Computed values

Task: estimate the LDA result for ordered ZnS₀.₂₅Se₀.₂₅Te₀.₅ in Cm (uniaxial [010] strain of -1.5%).
Answer: calculated smallest direct gap 0.261 eV

Q: What does r2SCAN give for Ca1 Ga1 Lu1 Si1 in Amm2 (in the CaLaGaSi lattice) (remark: doubtful)?
A: The average band velocity magnitude at EF is 2.965 10⁵ m/s.

Q: What does HSE06 give for F6 Na1 Rb2 Tl1 in R3̄ (-0.75% equibiaxial strain in (0001))?
A: The calculated E_gap is 5.69 eV.

Task: estimate the HSE06 result for Bi1 K1 O6 Ti2 in P4mm (remark: doubtful: it relaxed to a cell whose proportions differ from the given one's by over 8%).
Answer: volume 13.5 Å³/atom

Task: estimate the r2SCAN result for Cu1 Ni2 Pd1 Sc4 in R3̄m ([0001]–[11̄00] shear strain: +1.5%).
Answer: D(E) averaged from about 0.2 eV below to about 0.2 eV above EF 0.622 states/eV per atom, strain-induced change in total energy 0.570 meV/atom and shearing stress (τ) 0.724 GPa

Task: estimate the PBEsol result for alpha-cristobalite GeO2 in P41212 (+0.75% uniaxial strain along [100]).
Answer: strain-induced change in total energy 0.104 meV/atom and uniaxial stress (+ tensile, − compressive) 0.299 GPa

Task: estimate the PBEsol result for ordered K₀.₅Na₀.₅LiSe in P4mm.
Answer: effective mass of electrons 0.26 m_0

Q: What does SevenNet-l3i5 (machine-learned potential) give for Mo3 Nb3 Pt2 in R32?
A: The bulk modulus B is 230 GPa.

Q: What does LDA give for Pb2GaNbO6 in I4/m?
A: The effective mass of electrons is 0.27 m_0.

Task: estimate the PBEsol result for Ag1 Al2 Ru3 Ti2 in P4/mmm.
Answer: lowest ω_opt(Γ) (< 0 if imaginary) 86.01 cm^-1, phonon contribution to the basal-plane electrical resistivity at room temperature 13.04 uOhm cm, phonon-induced electrical resistivity in the c direction at room temperature 47.11 uOhm cm, e-ph coupling constant 0.234 and electron mean free path at room temperature 23.32 nm

Q: What does r²SCAN+D3(BJ) give for In2 N1 in R3̄m?
A: The lowest ω_opt(Γ) (< 0 if imaginary) is 37.63 cm^-1.

Q: What does PBEsol give for Al3 Co1 Ga2 Sc3 in P6̄2m?
A: The lowest ω_opt(Γ) (< 0 if imaginary) is 154.7 cm^-1, the phonon contribution to the basal-plane electrical resistivity at room temperature is 35.78 uOhm cm, the phonon-induced electrical resistivity in the c direction at room temperature is 24.70 uOhm cm, the e-ph coupling constant is 0.297 and the electron mean free path at room temperature is 7.975 nm.